compound, case, functional, remark, pseudocubic short-axis length [Å], intermediate pseudocubic lattice constant [Å], pseudocubic long-axis length [Å]
ZrO2 in the tetragonal P42/nmc phase, "coherent with the (101) plane of the polar phase at +3% biaxial strain, in its own most stable orientation", r2SCAN+rVV10, "not checked against measurements; the tetragonal cell is distorted, and is tetragonal only on average", 5.078, 5.213, 5.228